Simulation summary

Task: estimate the r2SCAN result for a Ga atom (bonded to 6 O; 3.74 Å from the defect) at interstitial H (charge -1; as H on metal; nearest metals Ga at 1.7 Å, In at 2.0 Å, Ga at 3.1 Å, Ga at 3.2 Å and Ga at 3.2 Å) in amorphous In-Ga oxide (In:Ga = 1:5) (remark: such values missed their lab check; a learned potential made the glass; usually not the lowest form at this charge; includes a lasting rearrangement of the glass).
Answer: ⁷¹Ga C_Q -8.1 MHz and η (EFG) 0.66

Q: What does HSE06 on r²SCAN+rVV10 geometries give for silicon-doped HfO2 in the polar Pca2_1 phase, Si on 6.25% of cation sites ((001) film, εxx = εyy = +1%, single SQS cell (Hf30Si2O64), lowest unconstrained switching pathway found, 32 f.u. switched) (remark: not checked against measurements; the polar phase is strongly distorted; the path passes a structure below both polar states)?
A: The switching barrier Eb is 1.2 meV per formula unit.

Q: What does r²SCAN+rVV10 with HSE06 band edges give for substitutional zirconium on the molybdenum site (ZrMo) in rhombohedral MoS2 (remark: a further charge may be stable)?
A: The most positive thermodynamically stable charge state is 0.00 e and the lower limit of the stable charge states is -2 e.

Task: estimate the r²SCAN-D4//ωB97X-D3(BJ) result for the gas-phase ion-pair formation e⁻ + c-C4H3F5 → C4H3F4⁺ (SMILES F[C]1CC(F)C1(F)F) + F⁻ + e⁻ (parent molecule: 1,1,2,2,3-pentafluorocyclobutane) (remark: not checked against measurements).
Answer: thermochemical reaction threshold ΔE(0 K) 10.14 eV